First-principles data

Cu2 V1 in I4/mmm by AM05 (remark: doubtful: it includes the strain energy of another functional's geometry) → formation energy per atom 0.10 eV/atom
Hf3 In3 Ti2 in P6_3/mcm by HSE06 hybrid DFT → formation energy per atom -0.19 eV/atom
V2Al3 in C2/m by DFT (PBEsol) → formation energy per atom -0.23 eV/atom
BaMgAg in I4/mmm by r2SCAN meta-GGA → formation energy per atom -0.18 eV/atom
Bi2 O6 Sc1 Y1 in P1 by SevenNet-0 (machine-learned potential) → formation energy per atom -2.40 eV/atom
Ag1 Al4 Co2 Ir1 in R-3m by HSE06 hybrid DFT (remark: doubtful: it includes the strain energy of another functional's geometry) → formation energy per atom -0.39 eV/atom
SiSO in I212121 by DFT (PBEsol) → formation energy per atom -1.68 eV/atom
Mg5 Rh6 V1 in Cmmm by rev-vdW-DF2 (remark: doubtful: it includes the strain energy of another functional's geometry) → formation energy per atom -0.49 eV/atom
CsTlK2S2 in Pmn21 by r2SCAN meta-GGA → formation energy per atom -1.06 eV/atom
Au1 Mg3 Pd1 in Cmcm by DFT (PBEsol) → formation energy per atom -0.55 eV/atom
Al1 Ba1 Ga1 in P4/nmm by DFT (PBEsol) → formation energy per atom -0.43 eV/atom
Ir1 O12 Sc6 in R-3 by r2SCAN+D3(BJ) → formation energy per atom -3.24 eV/atom
Al1 Nb2 Ru3 in P4/mmm by vdW-DF (remark: doubtful: it includes the strain energy of another functional's geometry) → formation energy per atom -0.42 eV/atom
Ba2 Mn1 S6 U1 in Fm-3m by HSE06 hybrid DFT (remark: doubtful: it includes the strain energy of another functional's geometry) → formation energy per atom -1.72 eV/atom
F2 O3 Sr4 in C2/m by DFT (PBEsol) → formation energy per atom -3.14 eV/atom
Ir5 V1 in Cmmm by PET-MAD-S 1.6 (machine-learned potential) → formation energy per atom -0.33 eV/atom